r2SCAN run on tetragonal Lu2InSi2(110) surface in P4/mbm, #127 finished: E_surf = 1.04 J m-2
r2SCAN+rVV10 run on Bi2O5 in C2/c, (111) surface finished: E_surf = 0.67 J m-2
r2SCAN run on cubic Nb3Ag(110) surface in Pm-3n, #223 finished: E_surf = 2.27 J m-2
r2SCAN run on tetragonal SrTaO3(310) surface in I4/mcm, #140 (remark: perhaps lowered by a distortion) finished: E_surf = 1.19 J m-2
r2SCAN+rVV10 run on ZnH(OH) in P21, (100) surface finished: E_surf = 0.52 J m-2
r2SCAN run on Zr2Ge in I4/mcm, (321) surface finished: E_surf = 2.10 J m-2
r2SCAN run on monoclinic ordered Mg0.5Zn0.5O(201) surface in P2/m, #10 finished: E_surf = 0.69 J m-2
RPBE run on η′-Cu6Sn5(010) surface finished: E_surf = 0.59 J m-2
r2SCAN run on Hf2ZrTa2FeOs6Ir3Al5 in P1, (2-10) surface, no spin (remark: may be polar) finished: E_surf = 3.01 J m-2
r2SCAN run on orthorhombic BeZn2Si3As6(312) surface in Fdd2, #43 finished: E_surf = 0.87 J m-2
r2SCAN+rVV10 run on triclinic Sr8Zn4Ta3SbO20F4(001) surface in P1, #1 finished: E_surf = 1.17 J m-2
r2SCAN run on triclinic Na14Cd3Sb4O20(010) surface in P1, #1 finished: E_surf = 0.66 J m-2
r2SCAN+rVV10 run on monoclinic TlW2O6F(001) surface in C2, #5 (remark: perhaps lowered by a distortion) finished: E_surf = 0.27 J m-2
r2SCAN+rVV10 run on orthorhombic bismuth disulfide(131) surface in Cmc21, #36 finished: E_surf = 0.49 J m-2
r2SCAN run on orthorhombic Gd3AlS6(021) surface in Cmc21, #36 finished: E_surf = 0.65 J m-2
r2SCAN run on Rh2TiSn in Fm-3m, (331) surface finished: E_surf = 1.36 J m-2